Simulation summary

| Crystal | Symmetry | Theory | Remark | ΔH_mix relative to CsSrCl3 (Cm) and CsSrBr3 (Cm) [meV/atom] |
|---|---|---|---|---|
| CsSrBr2Cl | Pm | PET-MAD-S 1.6 (machine-learned potential) | doubtful: the cell and its end members may not have kept one structure | 0.061 |